Computed values

Compound  System  Method  Remark  Binding energy of the occupied level numbered 17 from the HOMO, degenerate sets counted once [eV]  Binding energy of the occupied level numbered 18 from the HOMO, degenerate sets counted once [eV]  Binding energy of the occupied level numbered 19 from the HOMO, degenerate sets counted once [eV]  Binding energy of the occupied level numbered 20 from the HOMO, degenerate sets counted once [eV]  Binding energy of the occupied level numbered 21 from the HOMO, degenerate sets counted once [eV]  Binding energy of the occupied level numbered 22 from the HOMO, degenerate sets counted once [eV]
gaseous SeMe(NiPr2)  name: (diisopropylamido)(methyl)selenium  G0W0@ωB97X-D3(BJ)//ωB97X-D3(BJ)  not checked against measurements  20.4  22.2  23.0  23.9  25.0  27.9
gaseous Si(NMe2)3(OH)  name: tris(dimethylamino)(hydroxy)silane  G0W0@ωB97X-D3(BJ)//ωB97X-D3(BJ)  not checked against measurements  20.1  21.1  22.8  27.3  27.9  30.9